Computed values

According to BEEF-vdW on rescaled rev-vdW-DF2 geometries, Rh substituting for one Pt atom at a depth of 4.6 Å in Pt(111) (remark: the same calculation in rev-vdW-DF2 missed its lab check on pure metals) has a substitution energy (Rh taken from solid Rh, Pt returned to solid Pt) of -0.04 eV.
At the r2SCAN meta-GGA level, an H atom (neighbours Zn at 1.68 Å (which has 3 O), Zn at 1.72 Å (3 O); nearest O at 2.94 and 2.94 Å) at an O vacancy holding one H (charge +1; as H on metal; the missing O was bonded to 1 Ga and 3 Zn; nearest metals Zn at 1.7 Å, Zn at 2.3 Å, Zn at 2.5 Å, Zn at 2.6 Å and Ga at 3.3 Å) in amorphous Ga-Zn-O with Ga:Zn = 1:2 (remark: such values missed their lab check, which had only other elements; a learned potential made the glass; includes a lasting rearrangement of the glass) shows a quadrupole coupling C_Q of ²H of 0.065 MHz and a field-gradient asymmetry η of 0.26.
According to transition-state theory on rev-vdW-DF2//r2SCAN+rVV10, the etch step (*O)2SiCl2 + Cl2(g) → (*O)SiCl3 + *OCl (Cl2 breaking the Si-O back bond; once the site has reacted with 1 HCl) on α-cristobalite SiO2(101) with 4.9 single silanols per nm² (1.63 nm² cell) (remark: r2SCAN+rVV10 missed its lab check on barriers; a lower path may exist) has a log10 of the rate of crossing the barrier in s⁻¹ (from the gas at 1 Torr, per free site, 25 °C) of -37.3, a log10 of the rate of crossing the barrier in s⁻¹ (from the gas at 1 Torr, per free site, 250 °C) of -20.5, a log10 of the rate of crossing the barrier in s⁻¹ (from the gas at 1 Torr, per free site, 600 °C) of -11.5, a log10 of the rate constant of crossing the barrier in s⁻¹ (from the adsorbed state, 25 °C) of -32.7, a log10 of the rate constant of crossing the barrier in s⁻¹ (from the adsorbed state, 250 °C) of -13.7 and a log10 of the rate constant of crossing the barrier in s⁻¹ (from the adsorbed state, 600 °C) of -3.7.
According to RPBE on rescaled r2SCAN geometries, a freestanding 0.48 nm thick membrane with (10-10) surface orientation, made of rhenium [P63/mmc] (4-atomic-layer slab, Re-terminated on both sides with an unrelaxed first interlayer spacing of 0.80 Å) has a density of states at the Fermi level of 0.849 states/(eV atom).
At the ωB97X-D3(BJ) level, gaseous PMe2(NEtMe)⁺ (doublet, cation of: (ethylmethylamino)dimethylphosphine) shows a zero-point energy of 5.141 eV.
According to HSE06 ΔSCF, an added F atom (bonded to 1 Si at 1.59 Å; 0.9 Å into the amorphous SiO2 from the Si/SiO2 interface at the channel's lower face) at a Si dangling bond (backed by two Si and one O) with added F (charge 0; 0.2 Å into the amorphous SiO2 from the Si/SiO2 interface at the channel's lower face) in a stack of HfO2/SiO2 (La-doped) on Si(001) (remark: atoms' shifts narrowly missed their lab check; one small model of the interface) has a core-level F 1s binding energy (from the valence band maximum of Si, calibrated to one measured line) of 685.24 eV.
According to HSE06 + one-dimensional multiphonon theory, C on O's site in HfZrO4 [Pc] (on the O site with 2 Hf + 2 Zr neighbours at a mean 2.19 Å, net spin 1 μB at charge -1 and 0 μB at charge -2) (remark: one charge is never the lowest (negative U); such values missed their lab check badly, and real capture can be far faster) has a direct multiphonon capture cross-section at 300 K (electron capture at charge -1) of 1.1e-23 cm², a direct multiphonon capture cross-section at 450 K (electron capture at charge -1) of 2.6e-22 cm², a direct multiphonon capture coefficient at 300 K (electron capture at charge -1) of 9.8e-17 cm³/s and an activation energy of the capture cross-section near 300 K (electron capture at charge -1) of 0.19 eV.
According to r2SCAN+rVV10, the reaction O-H* + Zr(NEt2)4 → O-Zr(NEt2)3* + HNEt2 (first ligand exchange) on hydroxylated monoclinic ZrO2(-111), with 4.5 bridging OH per nm² (1.33 nm² cell) has a highest occupied level of the slab (after the step, with any gaseous product gone, relative to vacuum) of -4.73 eV, a lowest unoccupied level of the slab (after the step, with any gaseous product gone, relative to vacuum) of -1.76 eV and a change in the cell's outward dipole (after the step, with any gaseous product gone, from the surface before the step) of 0.28 e Å.
At the r2SCAN meta-GGA level, O vacancy (V_O) in an MIM stack of monoclinic HfO2(010) with TiN(001) electrodes, 7.5 more O atoms/nm² (in monoclinic HfO2, 4.5 Å from the outermost electrode layer at interface 2, site with 4 Hf nearest neighbours, areal density 9.4×10¹³ cm⁻²) (remark: one site in one model; includes a wider rearrangement of the stack; not checked against measurements) shows a formation energy at the electrode's Fermi level (against O2 molecules) of 5.10 eV, a scavenging energy to move this site's O into the electrode (negative if favourable) (on an inner site of the electrode's N, which is pushed towards the interface or into it) of 4.40 eV, a scavenging energy to move this site's O into the electrode (negative if favourable) (in a vacancy of N that the electrode already has) of -0.09 eV and an energy to move this site's O to the nearer interface (negative if favourable) of 2.79 eV.
At the TASK level, Al-on-Si substitution near the SiO2/polar Al0.25Ga0.75N interfaces (SiO2/Al0.25Ga0.75N interface #2 (N-polar, (000-1)), 5.7 Å on the amorphous SiO2 side, bonded to 4 O) (remark: one site in one model; one charge is only metastable; the same calculation in HSE06 missed its lab check) shows a transition level above valence band of Al0.25Ga0.75N (+1/0) of -0.65 eV.
According to PBEsol on r2SCAN geometries, a Sb atom occupying a Ti lattice site in titanium disilicide [Cmcm] (remark: not checked against measurements) has a solution energy (against bulk Sb and bulk Ti) of 6.34 eV.
At the HSE06 hybrid DFT level, an O vacancy with added N near the interface of amorphous Al2O3 on bixbyite In2O3(001) (4.7 Å into the bixbyite In2O3 from interface 1) (remark: one site in one model; the defect moves or rebonds away from this site; includes a wider rearrangement of the stack; not checked against measurements) shows a binding energy (positive if bound) relative to a free N atom (Fermi level at the VBM of bixbyite In2O3) of 4.74 eV and a binding energy (positive if bound) relative to a free N atom (Fermi level at mid-gap of bixbyite In2O3) of 2.14 eV.